Simulation summary

Crystal & Case & Theory & Remark & Initial-state Xe 3d5/2 chemical shift referenced to Xe bonded to 2 F atoms in the free XeF$_2$ molecule [eV] \\
\hline
bare β-Si3N4(0001) & Xe atom (bonded to Si of the surface) of reacted XeF2 (split into Xe (on Si) and 2 × F (on Si)), coverage 0.67 per nm² & r2SCAN ΔSCF on r2SCAN+rVV10 geometries & not checked against measurements; the surface is metastable, as it has a lower form; other products may be lower & -1.88 \\